DFT (r2SCAN) gives MnOsSi2 (space group P21) (at 3 GPa) an average DOS within approximately ±0.2 eV of the Fermi level of 0.591 states/eV per atom, a DOS spin polarization near EF of 9.19 % and a largest single-site spin moment (m_max) of 2.266 μB.
DFT (r2SCAN) gives Pb4La3 (space group #71) an average DOS within approximately ±0.2 eV of the Fermi level of 0.631 states/eV per atom.
DFT (r2SCAN) predicts that Ga4V2Sc (space group #139) (at 8 GPa) has an average DOS within approximately ±0.2 eV of the Fermi level of 0.428 states/eV per atom.
DFT-PBEsol gives ZnHf2C (space group #194) an average DOS within approximately ±0.2 eV of the Fermi level of 0.621 states/eV per atom.
hybrid DFT (HSE06) gives PbMoTiC (space group #186) an average DOS within approximately ±0.2 eV of the Fermi level of 0.259 states/eV per atom.
vdW-DF-cx predicts that In2NSb (space group #160) has an average DOS within approximately ±0.2 eV of the Fermi level of 0.359 states/eV per atom and an average Fermi velocity of 4.818 10⁵ m/s.
DFT-PBEsol gives Mn5Ir4 (space group I4/mmm) (at 3 GPa) (remark: not the ground state; doubtful) an average DOS within approximately ±0.2 eV of the Fermi level of 0.889 states/eV per atom, a DOS spin polarization near EF of 9.58 % and a largest single-site spin moment (m_max) of 2.344 μB.
DFT (r2SCAN) gives Zn3PtBa (space group #221) an average DOS within approximately ±0.2 eV of the Fermi level of 0.431 states/eV per atom, a Hill shear modulus of 28.96 GPa, a VRH Young's modulus of 76.46 GPa, a stiffness matrix element C11 of 192.8 GPa, a stiffness matrix element C12 of 9.83 GPa and a stiffness matrix element C44 of 9.90 GPa.